DFT results

| formula | system | functional | remark | core-level Ga 2p3/2 binding-energy shift (relative to Ga bonded to 3 N in gaseous Ga(NMe2)3) [eV] | initial-state part of the Ga 2p3/2 shift (relative to Ga bonded to 3 N in gaseous Ga(NMe2)3) [eV] | final-state (screening) part of the Ga 2p3/2 shift (relative to Ga bonded to 3 N in gaseous Ga(NMe2)3) [eV] |
|---|---|---|---|---|---|---|
| SiO$_{2}$(101) (α-cristobalite, single SiOH: 4.9 nm⁻²) | Ga atom (in C2H6GaN; bonded to N, and to 2 O of the surface) of the adsorbed product of the step O-Ga(NMe2)2* + H → O-Ga(NMe2)* + HNMe2 (earlier: Ga(NMe2)3 monomer binds at O-H and loses NMe2 as HNMe2), θ = 0.61 nm⁻² | r2SCAN ΔSCF on r2SCAN+rVV10 geometries | not checked against measurements; the product may have lower forms; about the mean of a spin-split line | 0.75 | 1.23 | -0.48 |